Computed values

MnPdIrO6 (P-31c) / r2SCAN+U / site moments (Mn): 3.85 μB / site moments (Pd): 0.04 μB / site moments (Ir): -0.87 μB / site moments (O): -0.18 μB
Cu2Hf2TiZn5 (P4/mbm, #127) / r²SCAN / site moments (Hf): 0.04 μB / site moments (Ti): 0.78 μB